bare Pt(111), ordered monolayer of the phosphonic acid C6H7O3P (R-PO(OH)2 → RPO3H* + ½ H2, R = phenyl), 4.28 molecules per nm², 2 per cell
functional: optB88-vdW on rev-vdW-DF2 geometries
remark: not checked against measurements; noisy by about 0.05 eV
work function of the unfunctionalized surface: 5.99 eV

pristine Ru(10-10), ordered monolayer of the amine C6H7N (R-NH2 → RNH2*, R = phenyl), 3.49 molecules per nm², 2 per cell
functional: optB88-vdW on rev-vdW-DF2 geometries
remark: not checked against measurements; noisy by about 0.05 eV
work function of the unfunctionalized surface: 5.04 eV

the third transition state in the aqueous cleavage of the Si-N bond of Si(NH2)2-NH in the ring Si(NH2)2NH(SiH2NH)3 (a cluster model of silicon nitride) by water, 3 further explicit waters, in pure water, associative path; at this point: H transfer
functional: B3LYP-D4/C-PCM
Si-N bond distance (bond to the leaving group): 2.053 Å
imaginary frequency magnitude: 582 cm-1

the gas-phase abstraction Rh(Me-amd)(CO)2 + Br → Rh(CH3NC(CH3)NCH2)(CO)2 + HBr, Me-amd: N,N'-dimethylacetamidinate
functional: r²SCAN-D4 on a saddle from the learned potential OrbMol-v2
remark: not checked against measurements; DFT didn't confirm this saddle
electronic energy of the doublet transition state relative to the separated reactants: -62.4 kJ mol⁻¹

monoclinic HfO2, Te_O, charge +1, spin 1/2, on the O site with 3 Hf at a mean 2.08 Å, about C1 symmetry, nucleus: O with 3 Hf at 2.09 to 2.34 Å, 2.43 Å from the atom with the most spin
functional: DFT-HSE06
remark: this charge is never the stable one
smallest-magnitude principal value of the ¹⁷O hyperfine tensor: -28.2 MHz
principal component of A(¹⁷O) with the second-largest magnitude: -28.6 MHz
largest-magnitude principal value of the ¹⁷O hyperfine tensor: -96.1 MHz
core-polarization contribution to the ¹⁷O isotropic hyperfine coupling constant: 19.1 MHz

rhombohedral LaAlO3 (R-3c), N on O's site next to a vacancy of Al, in its lowest form at each charge
functional: DFT-HSE06
remark: rough, as the host's stress is far from linear; the supercell may bias an open shell's anisotropy; not checked against measurements
lowest principal elastic dipole moment at charge +1 and EF = Ev (positive sign: defect expands the lattice): 2.9 eV
elastic dipole P_mid (intermediate eigenvalue, positive for outward expansion of the crystal), charge +1, EF = VBM: 5.2 eV
P_max(q = +1, EF = E_VBM), largest eigenvalue of the elastic dipole tensor (positive = expansion): 14.8 eV

amorphous InGaZnO4 surface model (OH coverage = 6.9 nm⁻²), band of the symmetric Mo-O stretch of O bonded to Ga and Mo (mixed with the Ga-O stretch of O bonded to Ga and Mo; one mode per cell) at the reacting site after the step O-H* + O-MoO2Cl* → (O)2MoO2* + HCl (earlier: MoO2Cl2 binds at O-H and loses Cl as HCl), 1.2 nm² cell
functional: DFT-PBEsol
remark: not checked against measurements; one small patch, and a learned potential made the glass; the product may have lower forms
IIR per cell (E ⊥ surface): 24 km/mol

trivalent Si center back-bonded to two Si atoms and one O atom near the Si(001)/HfO2 interface, 0.6 Å into the Si from interface 2, the lower (001) face of Si against HfO2, total charge 0, reaction: among the atoms of Si• + HF, a step that breaks Hf-F and O-Hf and forms Si-F
functional: LC-ωPBE
remark: one path at one site in one model; a more direct path may be much lower; the reactants have a lower arrangement; not checked against measurements
ETS − EIS: 0.60 eV

m-ZrO2, Nb_Zr–La_Zr center, charge +1, spin 1/2, about C1 symmetry, nucleus: Zr with 7 O at 2.03 to 2.26 Å, 2.26 Å from the atom with the most spin
functional: PBEsol on HSE06 geometries
remark: a lower, rearranged state exists
quadrupole interaction constant eQV_zz/h for zirconium-91: -25.4 MHz
spin density integrated over the atom's Voronoi cell: -0.004 electrons

SnS2 (P-3m1), 1T polytype, in shear on (0001) along [1-100], other stresses relaxed
functional: r²SCAN+rVV10
remark: the indices depend on the axes' setting, which may be turned 180° about c from the usual one
shear-induced dilatation at 1.4% shear strain: 0.0 %
shear-induced dilatation at 3.5% shear strain: 0.2 %
shear-induced dilatation at 5.2% shear strain: 0.5 %
shear-induced dilatation at 6.1% shear strain: 0.6 %
shear-induced dilatation at 7% shear strain: 0.8 %
shear-induced dilatation at 8% shear strain: 1.0 %

gaseous CuCp(C2H4), name: (cyclopentadienyl)(ethylene)copper
functional: CCSD(T)//ωB97X-D3(BJ)
remark: not checked against measurements; the ion is at best metastable; a dipole-bound anion wouldn't show in this basis
adiabatic EA with rearrangement of the anion: -0.38 eV

(2×1)-reconstructed Si(100) carrying one F on every dimer atom, etch step Br(g) → Br (on its neighbour Si), with the surface's Si-Si parted (the first reaction of Br• near the Si-Si dimer bond of (*Si)2(*SiF)SiF), 1.18 nm² cell
functional: rev-vdW-DF2//r²SCAN+rVV10
remark: r2SCAN+rVV10 missed its lab check on barriers; a barrierless path may exist; a lower path may exist; another bond may react more easily; its electronic state is in doubt; other bonds change too; semilocal DFT tends to lower or remove radicals' barriers; the etchant has already bound at the start; the path was followed in a higher electronic state; the saddle covers only part of the step; the saddle may be that of another motion
reverse activation energy: 0.10 eV

an interstitial H2 molecule in amorphous In-Ga-Zn oxide (In:Ga:Zn = 4:1:1)
functional: DFT-HSE06
remark: a learned potential made the glass; not checked against measurements
spread (1σ) over sites adjacent to voids in the lowest barrier for an elementary H2 diffusion step at charge 0: 0.68 eV

RhSi (Pnma), tantalum diffusing by the vacancy mechanism, on Rh's site, paired with a vacancy of Rh, axes b < a < c
functional: DFT-r2SCAN
QB(Ta, TS) from Bader charge analysis: 1.22 e
μ(Ta) at the transition state: 0 μ_B
relaxation volume ΔV_rel at the transition state: 6.2 Å^3
d_min(Ta-Si) at the TS: 2.52 Å
d_min(Ta-Rh) at the TS: 2.66 Å

F-43m GaP with [Be_Ga] = 1.5×10²¹ cm⁻³ (6.25% of Ga sites), periodic array of neutral dopants, at the undoped r2SCAN lattice, no spin-orbit coupling
functional: DFT-r2SCAN
remark: not checked against measurements
VBM shift upon doping, with host-core alignment: 0.092 eV
Bloch character retained by the valence band edge: 99 %
atom-projected weight of Be at the valence band edge EV: 1.1 %
doping-induced conduction band edge shift (aligned at the host cores): 0.102 eV
CBM spectral weight: 98 %
proportion of the CBM wavefunction residing on Be: 1.1 %

AlN, O_N–Li_Al center, charge 0, spin 1/2, about Cs symmetry, nucleus: Al with 4 N at 1.87 to 1.91 Å, 1.89 Å from the atom with the most spin, mean of 2 alike
functional: r²SCAN on HSE06 geometries
²⁷Al CQ: 5.18 MHz
spin density integrated over the atom's Voronoi cell: -0.005 electrons

TaSi2 (P6_222), unsupported 0.22-nm-thick nanosheet with (0001) faces, made, 1 atomic layer, 300 K, current along [10-10]
functional: DFT-r2SCAN
remark: not checked against measurements; the relaxation wasn't fully converged; magnetic here, unlike the bulk, perhaps spuriously; the density wasn't fully converged
conductance per unit width in the ballistic limit (Fermi energy shifted by -0.2 eV): 4.64 G₀/nm
conductance per unit width in the ballistic limit (Fermi energy shifted by -0.1 eV): 4.61 G₀/nm
conductance per unit width in the ballistic limit (Fermi energy shifted by +0.1 eV): 4.67 G₀/nm
conductance per unit width in the ballistic limit (Fermi energy shifted by +0.2 eV): 4.35 G₀/nm

bare (100) surface of MgO, ordered monolayer of the sulfonic acid C6H6O3S (R-SO3H → RSO3* + H*, R = phenyl, H* on a surface anion), 3.25 molecules per nm², 2 per cell
functional: rev-vdW-DF2
remark: this kind of calculation missed its lab check
SAM thickness (uncoated surface's top atom to molecules' top atom, H atoms excluded): 7.2 Å

reaction SiH3CH3* → CH3* + SiH3* on Si-terminated NiSi2(111) precovered with 5.2 CH3 per nm², 1.15 nm² cell
functional: rev-vdW-DF2
transition-state C–Si bond length for the bond being broken: 2.25 Å
absolute value of the transition-state imaginary frequency, frozen slab: 507 cm-1
Bader charge on the adsorbate in the transition state (net): -0.12 e
ΔZPE‡ (forward): -0.05 eV

corundum (Al2O3), Hf_Al–Hf_Al center, in its lowest form at each charge
functional: DD-r²SCAN
remark: the spin is unsure; not checked against measurements
acceptor ionization energy (-/0): 8.28 eV
pressure dependence of the (0/-1) level above EV, d(ET − EV)/dP: 13 meV/GPa
linear pressure coefficient of E_CBM − ε(0/-1): 37 meV/GPa

surface obtained by adding 2.8 Cl atoms per nm² to the bare (100) face of TiN, recoil ejection of TiCl from the surface, kick along the outward normal to the group TiCl as a whole, which has 5 Ti-N bonds to the surface and whose Ti lies 2.31 Å below the highest atom, 0.71 nm² cell at 0 K
functional: DFT-r2SCAN
mean length of its Ti-N bonds to the surface before the kick: 2.16 Å
Ti-Cl interatomic distance within the group, before the kick: 2.31 Å
initial net Bader charge of the group: 1.24 e
pre-recoil Bader charge QB of the Ti that receives the kick: 1.90 e
mean Bader charge ⟨q_N⟩ of its bonding partners before the recoil: -1.70 e

hydroxylated α-cristobalite SiO2(101) (single silanols, 4.9 OH/nm²), reaction O-H* + Al(OMe)3 → O-Al(OMe)2* + MeOH (first ligand exchange), 1.63 nm² cell
functional: r²SCAN+rVV10
E_HOMO (slab, vs. vacuum, after reaction, any gas product removed): -6.95 eV
energy of the slab's lowest unoccupied state relative to the vacuum level after reaction and removal of any gas-phase product: -1.55 eV
net change over the step in the simulation cell's out-of-plane dipole (positive outwards, initial surface to final surface, any gas-phase product removed): 0.17 e Å

a bilayer of boron phosphide on WSSe (Se-W-S from the bottom) sliding from AbA Ba to AbA Cb stacking, sites lettered from the bottom, anions in capitals, strained to a common lattice
functional: r²SCAN+rVV10
remark: not checked against measurements
unit cell length a: 3.217 Å
in-plane strain of the WSSe layer (Se-W-S from the bottom), biaxial: -0.62 %
absolute value of the vacuum potential step across an isolated WSSe layer held at this lattice: 0.722 V
biaxial strain of the boron phosphide layer: 0.56 %
electrostatic potential step change (top − bottom, in vacuum): 138.4 mV
switchable 2D polarization (half the absolute change in out-of-plane dipole moment per unit area): 0.613 pC/m

ordered In0.25Al0.75As (P-43m), Au_In, an ordered alloy
functional: r²SCAN with HSE06 band edges
remark: such peaks were too low in GaN
emission maximum assuming radiative hole capture by a center of charge -2: 1.04 eV